Simulation summary

crystal; case; theory; remark; result
reaction AlBr* → Al* + Br* on Al-terminated D023-ZrAl3(110); -; rev-vdW-DF2; this method puts whole depositions too far uphill; reaction energy (each species adsorbed separately) -0.38 eV
α-quartz SiO₂ (101̄0) slab, vicinal silanol coverage 7.6 nm⁻²; "etch step (*O)SiF3 + HF(g) → *OH + SiF4(g) (HF breaking the last Si-O back bond, with a neighbouring group of the surface as the proton's relay; once the site has reacted with 2 HF), lateral cell size: 1.31 nm²"; r²SCAN+rVV10; "not checked against measurements; other bonds change too"; "reaction energy (from the separated reactants to the separated products) 0.03 eV; reaction energy (from the separated reactants to the adsorbed products, before desorption) -0.37 eV"
the reaction Si2H6* → SiH3SiH2* + H* on Co/Si-terminated CoSi(100) precovered with 2.6 acac per nm²; 1.56 nm² cell, acac: acetylacetonate; rev-vdW-DF2; "not checked against measurements; the surface itself rearranges; the layer rearranges into a higher form than its reference, and a lower one may exist; it may split as it lands"; reaction energy (each species adsorbed separately) -0.42 eV
otherwise H-covered InN(0001); reaction SiH3* + H* → SiH4(g) (recombinative desorption) at two neighbouring top atoms (In-SiH3 and In-H), H on three top atoms in four, 1.30 nm² cell; RPBE//r²SCAN+rVV10; not checked against measurements; reaction energy (to the separated products) 0.50 eV